First-principles data

| crystal | space group | case | method | remark | result |
|---|---|---|---|---|---|
| NaCl-type indium monotelluride | - | - | r²SCAN, from the optical spectrum | - | ħω_p (Drude) 6.64 eV |
| Ba3La2Ge2Se4 | R-3m | - | r²SCAN+rVV10 | - | magnetic moment 0.00 μ_B/atom |
| AlZr6N8 | Fm-3m | - | r²SCAN | - | magnetic moment 0.00 μ_B/atom |
| Y4CoAl3W4O24 | P1 | - | HSE06 | - | theoretical E_g 3.76 eV |
| cadmium thioaluminate | Imma | - | PBEsol | - | PBEsol share of the thermal expansion from γ > 0 modes offset by γ < 0 modes at 300 K 17 % |
| LuBiCl6 | C2 | - | r²SCAN | - | enthalpy of formation -1.86 eV/atom |
| sodium cuprate(III) | C2/m | temperature: 300 | Boltzmann equation in the hybrid HSE06 | - | HSE06-BTE ⟨κ_l⟩ at 300 K 16.95 W/(m K); smallest principal value of the HSE06 BTE lattice thermal conductivity tensor at 300 K 3.78 W/(m K); HSE06 Boltzmann-transport lattice thermal conductivity anisotropy (highest/lowest direction) at 300 K 10.27; average phonon linewidth as a percentage of frequency at 300 K from a BTE calculation at the HSE06 level 2.20 %; wave-like tunneling fraction of κ_L at 300 K from the Boltzmann transport equation with HSE06 2.00 % |
| Ca2ScTaO6 | P21/m | - | r²SCAN | without LO-TO splitting | highest optical phonon frequency at Γ 828 cm-1 |
| PtGe2O6 | P42/mnm | temperature: 300 | r²SCAN | - | r2SCAN Boltzmann-transport lattice thermal conductivity κ_l along the best-conducting direction at 300 K 44.21 W/(m K); κ_L (avg., isotopically pure, 300 K, r2SCAN-BTE) 37.13 W/(m K); τ_4ph⁻¹/τ_tot⁻¹ for heat-carrying modes (r2SCAN-BTE, T = 300 K) 3.5 %; phonon mean-free-path at a normalised accumulated thermal conductivity of 0.5 at 300 K (Peierls–Boltzmann equation, r²SCAN) 90.1 nm; r2SCAN phonon thermal conductivity in the a direction at 300 K from Boltzmann transport theory 31.77 W/(m K); κ_ph(300 K) parallel to b from the Peierls–Boltzmann equation at the r²SCAN level 31.77 W/(m K) |
| SrSm2Se4 | I-42d | (100) surface | r²SCAN | - | E_surf 0.62 J/m² |
| KYTe2 | R-3m | - | r²SCAN | - | volume per atom 35.7 Å^3/atom |
| Cs2SrCdBiAs | Pmc21 | - | HSE06 | - | theoretical minimum direct band gap 0.81 eV |